First-principles data

Task: estimate the LDA result for a (110) slab of HfAl (about 12 Å thick).
Answer: density of states within about 0.2 eV of the Fermi level 0.937 states/eV per atom

Task: estimate the optB88-vdW result for a neutral Rh vacancy in Hf2RhAu3 (No. 99) (24-atom cell, from the pure elements) (remark: doubtful: it includes the strain energy of another functional's geometry).
Answer: formation energy 1.7 eV